[PBEsol+D3(BJ)] sodium carbonate (Na₂CO₃) [C2/m], (001) plane strained biaxially by -1.5%: average electron effective mass = 0.62 m0
[PBE] silver aluminum telluride (AgAlTe₂) [R3̄m]: ΔH_f = -0.2 eV atom⁻¹
[PBEsol] Ti₄InAlN₂ [P6̄m2], +2.4% biaxial strain parallel to (112̄0), zero out-of-plane strain: density of states N(E) averaged over approximately E_F ± 0.2 eV = 0.520 states/eV per atom, ΔE vs. the undeformed cell = 17.34 meV/atom, average in-plane stress (tensile positive) = 8.249 GPa
[GW (G₀W₀@PBE)] Ba₂SnTiO₆ [P4mm], [001]–[100] shear strain: +4.5%: computed bandgap energy = 4.2 eV